With optB88-vdW, we obtain for PdAs2O6 [P-31m] (+0.5% (10-10) biaxial strain) a DOS near EF (about ±0.2 eV) of 0.443 states/eV per atom.

With GLLB-SC, we obtain for CaGa4O7 [C2/c] (+0.5% uniaxial strain along [010]) (remark: doubtful) a mh* (harmonic average over directions) of 2.077 m_0.

With r2SCAN, we obtain for Zn6HgCdTe8 [Cm] (under uniaxial strain of +3% in the [010] direction) a calculated band gap of 1.01 eV.

With r2SCAN, we obtain for K2SnBr6 [I4/m] (on the lattice of K2GeBr6) an E_onset (α = 10 μm⁻¹) of 2.912 eV, a spectral reflectance at 589 nm of 13.43 %, an optical constant n at 589 nm of 2.156, an imaginary part of the refractive index at 589 nm of 0.019, an optical constant n at 193 nm of 2.121 and an imaginary part of the refractive index at 193 nm of 0.814.